When Zn₂TeS (Cm, no. 8) is calculated with r²SCAN, the formation energy is -0.73 eV/atom.
We ran r²SCAN on ZrNiBC (P4/nmm) and found that its shear modulus of elasticity is 121 GPa and its elastic modulus (E) is 309 GPa.
When ScTe5 (Cmcm) is calculated with r2SCAN+rVV10, the formation energy is -0.54 eV/atom.
We ran r²SCAN on BaAg₄As₂ (R3̄m, no. 166) and found that its theoretical density is 7.68 g/cm³, its energy above the convex hull of competing phases is 25 meV atom⁻¹, its cohesive energy per atom is 3.15 eV/atom and its density of states at the Fermi level is 0.08 per eV per atom.
When the rock-salt SrO (100) surface is calculated with RPBE, the adsorption energy of atomic nitrogen at the GGA-RPBE level is 3.01 eV.
When the LaZrPt (001) surface (P4/nmm, no. 129) is calculated with RPBE, the adsorption energy of atomic hydrogen at the GGA-RPBE level is -0.33 eV.
We ran r2SCAN+rVV10 on K₃SnTe₃ (P2₁/c, no. 14) and found that its shear modulus of elasticity is 9 GPa and its elastic modulus (E) is 23 GPa.
We ran r²SCAN on CuZn₂GaTe₄ (I4̄, no. 82) (no spin) and found that its theoretical density is 5.75 g/cm³ and its cohesive energy per atom is 2.79 eV/atom.